First-principles data

[r2SCAN+SOC] ScZr8 in No. 139, (0 0 1) slab, 8.8 Å slab (remark: doubtful: it includes the strain energy of another functional's geometry): E_surf = 1.48 J/m^2
[r2SCAN] B2Na2Se7 in No. 2, neutral boron vacancy defect (VB), supercell size: 44 atoms, reference: pure elements: E_f = 2.22 eV
[r2SCAN] GaV2, (110)-oriented slab, approx. thickness 11 Å, Ge instead of the outermost Ga (remark: doubtful): vacuum work function = 4.39 eV
[PBEsol] AuCuMg3PdY3 in No. 143, neutral yttrium on the magnesium site (YMg), 27 atoms per supercell: average DOS within approximately ±0.4 eV of the Fermi level = 0.776 states/eV per atom